Computed values

With r2SCAN-D4/SMD//B3LYP-D4, we obtain for the oxidation of the Ge–Ge bond in the germanium cluster model Ge(GeH3)2(OH)–GeH3 by peracetic acid in aqueous solution (3 further explicit waters, etchant at 1 mol/L, one-step oxidation) (remark: this method missed its lab check; the change with temperature is unreliable; another saddle is lower in this method; ωB97M-V's barriers for Ge and SiGe are far above those from measured etch rates) a log10 of the Eyring rate per bond in s⁻¹ (80 °C, 1 mol/L of etchant) of -0.5.
With rev-vdW-DF2, we obtain for the reaction HI* → H* + I* on Ru(0001) precovered with 1.3 dmpd per nm² (1.59 nm² cell, dmpd: 2,4-dimethylpentadienyl) (remark: not checked against measurements; an adsorbed state may be short-lived) a reaction energy (each species adsorbed separately) of -2.26 eV.
Calculations on the reaction CH2NC* → CHNC* + H* on Al/Ru-terminated RuAl(110) with harmonic transition-state theory on rev-vdW-DF2 (remark: this method missed its lab check on barriers; the barrier may be far too high, as the path may not begin at the reactant's lowest pose) yield a log10 of the forward rate constant in s⁻¹ (200 °C) of 7.9, a log10 of the forward rate constant in s⁻¹ (300 °C) of 8.6, a log10 of the forward rate constant in s⁻¹ (400 °C) of 9.1 and a log10 of the backward rate constant in s⁻¹ (300 °C, per site at unit coverages) of 7.2.
With rev-vdW-DF2, we obtain for interstitial B beneath the Al-terminated (110) surface of γ-TiAl (indices of the four-atom cell, 1.5 B atoms/nm², most stable site up to 2.15 Å deep) (remark: this method missed its lab check on pure metals) an absorption energy (B taken from gaseous BH3 minus 3/2 H2, negative if exothermic) of -1.07 eV and an energy relative to B on the surface of -0.70 eV.
Calculations on an O atom (neighbours Zn at 2.01 Å (which has 4 O), Zn at 2.02 Å (4 O), In at 2.07 Å (4 O), Zn at 2.13 Å (5 O); 2.55 Å from the defect) at an O vacancy (charge 0; the missing O was bonded to 3 In and 2 Zn; nearest metals In at 1.5 Å, Zn at 2.2 Å, Zn at 2.3 Å, In at 2.6 Å and In at 2.6 Å) in indium zinc oxide (amorphous, 1 In per 5 Zn) (1 eV broadening, energy scale calibrated to ZnO's measured peak) with r2SCAN with a full core hole (remark: such values missed their lab check; a learned potential made the glass) yield an onset of the O K-edge absorption (where the cross-section reaches 0.25 Mb) of 531.26 eV, a centroid of the O K-edge absorption (over 528 to 548 eV) of 538.14 eV, a peak energy of the O K-edge absorption (1st of 3 peaks) of 535.1 eV, a peak energy of the O K-edge absorption (2nd of 3 peaks) of 536.8 eV and a peak energy of the O K-edge absorption (3rd of 3 peaks) of 539.6 eV.
With r2SCAN ΔSCF, we obtain for an O atom (bonded to 1 Zr at 2.02 Å and 3 Ti at 2.09 to 2.11 Å; 3.0 Å from the defect's centre; 1.1 Å outside the electrode's outer plane that the polarization points towards) at interstitial N (1.4 Å outside the electrode's outer plane that the polarization points towards) in a stack of o-phase Hf0.5Zr0.5O2 MIM stack with TiN(111) as both electrodes (remark: atoms' shifts narrowly missed their lab check; one small model of the interface; the stack's own moments are left out; the oxide's binding energies are probably too high) a core-level O 1s binding energy (from the Fermi level, calibrated to one measured line) of 531.24 eV.
With HSE06 ΔSCF on r2SCAN+rVV10 geometries, we obtain for a C atom (in C9H24HfN3; bonded to 3 H and N; one of 3 alike) of the adsorbed product of the step Ge-H* + Hf(NEtMe)4 → Ge-Hf(NEtMe)3* + HNEtMe on H-terminated Ge(100)-(2×1) (one H per dimer atom) (coverage 0.78 per nm²) (remark: not checked against measurements; the product may have lower forms) a core-level C 1s binding-energy shift (relative to C bonded to 3 H and N in gaseous Hf(NEtMe)4, a mean over 4 such atoms) of -0.65 eV.
Calculations on Se on O's site in MgAl2O4 spinel (Fd-3m) with DD-RSH-CAM (remark: a charge may not be stable; the host's gap may be too wide) yield a transition level above valence band (+2/+1) of 3.21 eV, a transition level below conduction band (+2/+1) of 6.02 eV, a transition level above valence band (+1/0) of 3.40 eV and a transition level below conduction band (+1/0) of 5.84 eV.